Within r2SCAN+rVV10, N substituting for O (next to 1 Ge and 2 Ti) in TiGeO4 (Pmmm) (1 in 24) is found to have a net spin moment of the cell of 1 μB and a largest spin moment on one atom of 0.675 μB.

A substitutional Li impurity at the Ta site (Li_Ta) in D022 tantalum trialuminide (I4/mmm) (1 of 9 replaced) was studied in vdW-DF-C09 (remark: doubtful: it includes the strain energy of another functional's geometry), where its substitution energy equals 1.15 eV.

Within r2SCAN+D3(BJ)-ATM, ordered Ba0.5Ca0.5Te2 (100) (P4/nbm) (13.8 Å thick film) is found to have an ionization potential of 4.70 eV.

A nanosheet of neptunyl fluoride (R-3m) (number of layers: 2) was studied in HISS, where its calculated band gap equals 5.41 eV.